First-principles data

## reaction Mo((CH3)3CN)2(N(CH3)2)2(g) + 2 SiH2Cl2(g) → MoSi2(s) + 2 CH3C(CH2)CH3(g) + 2 CH3NCH2(g) + 2 H2(g) + N2(g) + 4 HCl(g)
ωB97M(2) with measured sublimation enthalpies and rev-vdW-DF2's formation energy of the solid results
remark: the same calculation in ωB97M-V missed its lab check
reaction enthalpy at 298 K: 3.94 eV

## AlN(10-10) with 1 ML NH2 atop surface Al and 1 ML H atop surface N (one per site), band of the bend of NH bonded to three Al (the highest in wavenumber of 4 such; one mode per cell) at the reacting site after the step N-H* + HfCl4 → N-HfCl3* + HCl, supercell cross-section 0.9 nm²
rev-vdW-DF2 results
remark: the product may have lower forms
harmonic wavenumber: 1073 cm-1

## amorphous In-Ga-Zn oxide (In:Ga:Zn = 2:3:1), In atom (bonded to 4 O; to 5 O without the defect; 2.37 Å from the defect) at an O vacancy holding one H (charge +1; as H on metal; the missing O was bonded to 2 In and 2 Ga; nearest metals Ga at 1.9 Å, Ga at 2.2 Å, In at 2.4 Å, In at 2.4 Å and Zn at 3.5 Å)
r²SCAN results
remark: not checked against measurements; a learned potential made the glass; without the cell's charged background, about 0.2 eV higher per unit of positive charge; with the core hole its sign may differ
initial-state In 1s binding-energy shift (relative to its element's mean in the defect-free film): 0.76 eV
initial-state In 1s binding-energy shift (relative to the same atom without the defect): 0.48 eV

## HfZrO4 [P-1], Br on O's site, an ordered alloy, on the 2i site with 1 Hf + 2 Zr + 1 O neighbours at a mean 2.20 Å
r²SCAN results
unpaired electrons (charge +3): 0.0

## O vacancy whose neighbors include 2 N in place of 2 O, near the interface of a-ZrO2 on a-Al2O3, within non-crystalline Al2O3, 0.1 Å from interface no. 1
HSE results
remark: one site in one model; the glass itself may hold the carrier; the defect moves or rebonds away from this site; includes a wider rearrangement of the stack; this method missed its lab check
transition level above valence band of amorphous ZrO2 (0/-2): 4.36 eV

## Ta(OH)Br4 + H2O → Ta(OH)2Br3 + HBr (gas-phase protonolysis)
ωB97M-V//ωB97X-D3(BJ) results
remark: this method missed its lab check on transition metals' reaction enthalpies
reaction enthalpy at 298 K: -16.2 kJ/mol
Gibbs energy of reaction at 100 °C and 1 bar: -13.4 kJ/mol
Gibbs energy of reaction at 200 °C and 1 bar: -13.2 kJ/mol
Gibbs energy of reaction at 300 °C and 1 bar: -13.2 kJ/mol
Gibbs energy of reaction at 400 °C and 1 bar: -13.3 kJ/mol

## In-Zn-O in the amorphous phase (In:Zn at. ratio 1:5), Zn atom (bonded to 4 O; 3.10 Å from the defect) at interstitial H (charge -1; as a hydroxyl; nearest metals Zn at 2.4 Å, Zn at 2.4 Å, In at 2.6 Å, Zn at 2.7 Å and In at 2.9 Å)
r²SCAN results
remark: such values missed their lab check; a learned potential made the glass; it may ionize in a larger cell; metals trap two of the electrons, and in HSE06 such forms are almost never as stable as charge +1
quadrupole coupling C_Q of ⁶⁷Zn: 21.1 MHz
field-gradient asymmetry η: 0.55

## zinc-blende GaP [F-43m], interstitial P, net spin 1 μB at charge 0 and 0 μB at charge -1
DD-r2SCAN results
mass-weighted displacement ΔQ between the charge states (0/-1): 6.99 amu^½ Å
largest displacement of an atom between the charge states (0/-1): 0.46 Å

## polar orthorhombic (Pca21) HfO2 with Ca on 6.25% of the cation sites and Ta on 12.5% of the cation sites, stress-free, one quasi-random Hf26Ta4Ca2O64 cell
HSE06 on r2SCAN+rVV10 geometries results
remark: not checked against measurements
calculated band gap (counting any defect levels): 5.02 eV

## alpha-aluminum oxide [R-3c], tungsten incorporated on the aluminum sublattice (W_Al), net magnetization 1 μB (q = -2), 0 μB (q = -3)
HSE06 + one-dimensional multiphonon theory results
remark: one charge is never the lowest (negative U); one vibration describes it poorly; a lower state was found; depends on where the coupling is taken; such values missed their lab check badly, and real capture can be far faster
direct multiphonon capture cross-section at 300 K (electron capture at charge -2): 2.9e-23 cm²
direct multiphonon capture cross-section at 450 K (electron capture at charge -2): 1.3e-21 cm²
direct multiphonon capture coefficient at 300 K (electron capture at charge -2): 5.4e-16 cm³/s
activation energy of the capture cross-section near 300 K (electron capture at charge -2): 0.28 eV

## Σ3 (111)[1-10] symmetric tilt CSL boundary in CsCl-type IrAl with Ir substituted by Co, 0.62 nm² per solute atom
r²SCAN results
remark: not checked against measurements; the fracture surfaces are metastable
Rice-Wang change in the work of separation per solute atom (negative if embrittling) (solute at its most stable site on either fracture surface): -0.47 eV
change in the work of separation per area (solute at its most stable site on either fracture surface): -0.12 J/m²
free-surface segregation energy from a substitutional site in bulk IrAl (negative if bound) (solute at its most stable site on either fracture surface): -0.12 eV

## isolated Ag atom dissolved in borosilicate glass (B/Si = 4/15), charge state 0, averaged over the lowest-energy site in each cell
PBEsol on r2SCAN geometries results
remark: not checked against measurements; the glass is a bond-switching model
solution energy (against bulk Ag): 2.94 eV
solution energy (against a free Ag atom): -0.15 eV

## Ga-Zn-O in the amorphous phase (Ga:Zn at. ratio 2:1), Zn atom (neighbours O at 1.90, 1.98 and 2.04 Å; H at 1.72 Å; nearest metal Ga at 2.91 Å; 1.72 Å from the defect) at interstitial H (charge -1; as H on metal; nearest metals Zn at 1.7 Å, Zn at 1.7 Å, Ga at 2.5 Å, Ga at 3.1 Å and Ga at 3.3 Å)
HSE06 ΔSCF on r2SCAN geometries results
remark: not checked against measurements; a learned potential made the glass; usually not the lowest form at this charge; includes a lasting rearrangement of the glass; without the cell's charged background, about 0.2 eV higher per unit of positive charge
core-level Zn 2p binding-energy shift (relative to its element's mean in the defect-free film): 0.16 eV

## AlP (F-43m) with C on 1.56% of the Al sites (3.8×10²⁰ cm⁻³), periodic array of neutral dopants, at the undoped r2SCAN lattice, no spin-orbit coupling
LAK on r2SCAN geometries results
remark: not checked against measurements
shift of the valence band edge on doping (aligned at the host's cores): 0.017 eV
spectral weight kept by the valence band edge: 98 %
share of the valence band edge on C: 0.2 %
spin splitting of the valence band edge (minority minus majority): 0.007 eV
shift of the conduction band edge on doping (aligned at the host's cores): -0.007 eV
spectral weight kept by the conduction band edge: 95 %

## glassy Ga2O3, O atom (neighbours Ga at 1.84 Å (which has 4 O), Ga at 1.89 Å (5 O), Ga at 2.13 Å (5 O); 2.47 Å from the defect) at an O vacancy with one H 2.9 Å away (charge -1; as H on metal; the missing O was bonded to 3 Ga; the metals nearest to the vacant site are Ga at 1.3 Å, Ga at 1.6 Å, Ga at 2.6 Å, Ga at 3.5 Å and Ga at 3.5 Å)
r²SCAN results
remark: not checked against measurements; a learned potential made the glass; metals trap two of the electrons; without the cell's charged background, about 0.2 eV higher per unit of positive charge; with the core hole its sign may differ
initial-state O 1s binding-energy shift (relative to its element's mean in the defect-free film): -0.89 eV
initial-state O 1s binding-energy shift (relative to the same atom without the defect): -1.01 eV

## amorphous InGa3Zn2O8 capped with amorphous Al2O3, interstitial O (charge -2; 6.5 Å into the amorphous InGa3Zn2O8 from the interface; nearest its centre are O at 0.0 Å, Ga at 1.9 Å and Zn at 2.0 Å) in a stack
PBEsol on HSE06 geometries results
remark: atoms' shifts narrowly missed their lab check; one small model of the interface; includes a wider rearrangement of the stack; atoms move off their sites
initial-state O 1s binding-energy shift caused by the defect (one atom 3.0 Å from the defect's centre, the 4th highest in value of 4 sorts there): -1.21 eV
initial-state O 1s binding-energy shift caused by the defect (one atom 3.0 Å from the defect's centre, the 3rd highest in value of 4 sorts there): -0.61 eV
initial-state O 1s binding-energy shift caused by the defect (one atom 3.0 Å from the defect's centre, the 2nd highest in value of 4 sorts there): -0.49 eV
initial-state O 1s binding-energy shift caused by the defect (one atom 3.0 Å from the defect's centre, the highest in value of 4 sorts there): -0.31 eV
initial-state O 1s binding-energy shift caused by the defect (one atom 3.1 Å from the defect's centre): -0.71 eV
initial-state O 1s binding-energy shift caused by the defect (one atom 3.3 Å from the defect's centre): -0.30 eV

## CH3CH(CH3)OH* dissociating to CH3CH(CH3)O* + H* on Ru(0001) at 1.9 chd/nm², 1.59 nm² cell, chd: 1,3-cyclohexadiene
r2SCAN+rVV10//rev-vdW-DF2 results
remark: the same calculation in rev-vdW-DF2 missed its lab check on clean surfaces' barriers; the clean surface's cell may differ in width
energy of the transition state less that on the clean surface, both relative to the gas: -0.07 eV

## the gas-phase protolysis Ir(hfac)(CO)2 + CH3OH → Ir(CH3O)(CO)2 + Hhfac, Hhfac: hexafluoroacetylacetone (enol), hfac: hexafluoroacetylacetonate
collision-limit rate theory on PBE0-D3(BJ)//ωB97X-D3(BJ) results
remark: the same calculation in ωB97M-V missed its lab check on rates; no saddle was found, and the real rate may be far lower
log10 of an upper bound on the rate constant in cm³ molecule⁻¹ s⁻¹ (100 °C, high-pressure limit): -27.2
log10 of an upper bound on the rate constant in cm³ molecule⁻¹ s⁻¹ (200 °C, high-pressure limit): -23.0
log10 of an upper bound on the rate constant in cm³ molecule⁻¹ s⁻¹ (300 °C, high-pressure limit): -20.2
log10 of an upper bound on the rate constant in cm³ molecule⁻¹ s⁻¹ (400 °C, high-pressure limit): -18.3

## the reaction 13/2 [Al(N(CH3)2)3]2(g) + 12 Ti(CH3)Cl3(g) → Ti3Al(s) + 12 Al(N(CH3)2)2(CH3)(g) + 9 TiCl4(g) + 15 CH3NCH2(g) + 15/2 H2(g)
ωB97M(2) with measured sublimation enthalpies and rev-vdW-DF2's formation energy of the solid results
remark: the same calculation in ωB97M-V missed its lab check
reaction enthalpy at 298 K: 31.21 eV

## h-BN [P63/mmc], Mg on B's site next to interstitial H, at the measured lattice, charge 0
r²SCAN results
Bader charge of N (one atom 1.4 Å from the defect's centre): -2.02 e
Bader charge of N (mean over 2 atoms 1.7 Å from the defect's centre): -2.20 e
Bader charge of B (mean over 2 atoms 2.4 Å from the defect's centre): 2.22 e
Bader charge of B (mean over 2 atoms 2.6 Å from the defect's centre): 2.21 e
Bader charge of B (mean over 2 atoms 2.7 Å from the defect's centre): 2.21 e
Bader charge of N (one atom 3.2 Å from the defect's centre): -2.27 e

## Hf0.5Zr0.5O2 (polar orthorhombic, No. 29) doped with La and P on 3.12% and 3.12% of the cation sites respectively, fully relaxed, single Hf15Zr15LaPO64 SQS
r²SCAN results
mean static permittivity (at fixed strain): 24.8
static permittivity along the long axis a (at fixed strain): 21.0
static permittivity along b (at fixed strain): 26.6
static permittivity along the polar axis c (at fixed strain): 26.9

## diamond cubic Si [Fd-3m], Sb on Si's site next to Te on Si's site, net spin 0 μB at charge +3 and 1 μB at charge +2
HSE results
remark: the pair isn't bound at some charges
mass-weighted displacement ΔQ between the charge states (+3/+2): 3.25 amu^½ Å
largest displacement of an atom between the charge states (+3/+2): 0.28 Å

## scandium trialuminide [Pm-3m], free-standing (110) nanofilm (thickness 1.3 nm), ordered array of 4.2 oxygen adatoms per nm² on the upper face of 9 atomic layers ending in aluminum on both sides
PBEsol on rescaled r2SCAN geometries results
remark: not checked against measurements
adsorption energy per O atom (against ½ O2, negative if bound, without zero-point energy): -4.15 eV

## Si0.5Ge0.5(100) with the buckled-dimer p(2×2) reconstruction, originally bare, with an adsorbed H density of 6.5 atoms nm⁻², removal of one surface atom as GeH4(g), 1.23 nm^2 surface supercell
RPBE//r2SCAN+rVV10 results
remark: not checked against measurements; an upper bound; one random arrangement of the alloy
removal energy (at the easiest site found, with any ligands taken from the surface): 3.92 eV